Simulation summary

[HSE06] NbRuRhAl, (110) film, about 8 Å thick, with Ti for the outermost Al: N(E) within ~0.2 eV of E_F = 0.596 states/eV per atom
[HSE06] AuZn₄Ga [No. 123], (110) facet, t_film = 7.3 Å: calculated band-gap energy = 0.00 eV
[HSE06] KBe₄As₃ [No. 123], neutral vacant Be site (Va_Be), 32-site supercell, all Δμ = 0 relative to the elemental phases (remark: doubtful: it includes the strain energy of another functional's geometry): formation enthalpy = 1.39 eV
[HISS] Fe2CoPt [I-4m2], (100) surface, 5.4 Å film: electron work function = 4.28 eV
[PBEsol+DMFT] Mg4IrRhSn2 [P-6m2], Co substituting for Rh, 1 in 4: maximum dynamically screened moment of a d shell in the paramagnetic state = 0.344 μ_B, maximum equal-time d-shell moment = 1.348 μ_B
[BLYP] CoAuIn₃ [No. 156], Sn-on-In substitution (Sn_In) (9-fold site), 1/18 substitution: N(E) within ~0.4 eV of E_F = 0.403 states/eV per atom
[v2-sregTM] MgPd2Zn [I4/mmm]: N(E) within ~0.4 eV of E_F = 0.264 states/eV per atom
[r2SCAN+rVV10+SOC] Ba₅Bi₂P [No. 2], Se-on-P substitution (Se_P), 1/4 substitution: N(E) within ~0.4 eV of E_F = 0.613 states/eV per atom
[r2SCAN] Rb₂Cd₂SSe₂ [No. 12]: conduction-band effective mass = 0.24 m₀
[vdW-DF-C09] wurtzite-derived Zn₂PN₃, Sb-on-N substitution (Sb_N) (next to 1 P), 1/18 substitution (remark: doubtful: it includes the strain energy of another functional's geometry): substitution energy E_sub = 6.46 eV
[EAM (force field)] Ni₃Cu₂Al₅ [No. 65] (remark: doubtful: it relaxed to a cell whose proportions differ from the given one's by over 8%): lowest Γ-point phonon frequency excluding acoustic modes (imaginary reported as negative) = -88.79 cm-1
[PBEsol] LaCo [No. 194], Au-on-Co substitution (Au_Co), 1/16 substitution (remark: doubtful): substitution energy E_sub = -0.77 eV
[PET-MAD-S 1.6 (machine-learned potential)] AgGaTeSe [I212121]: energy of mixing ΔE_mix (reference states: AgGaTe₂ and AgGaSe₂, both in space group P4̄m2) = 8.070 meV/atom
[HSE06] YScAuAg [No. 99], (110) facet, t_film = 7.3 Å: N(E) within ~0.2 eV of E_F = 0.715 states/eV per atom
[r2SCAN] BaInCrF₆ [No. 156], neutral In-on-Ba antisite (In_Ba), 54-atom host supercell: average nearest-neighbor outward relaxation at the defect site = 0.126 Å, maximum host-atom displacement = 0.305 Å
[LDA] TlNiGaF₆ [No. 149]: magnetic moment = 0.22 Bohr magnetons per atom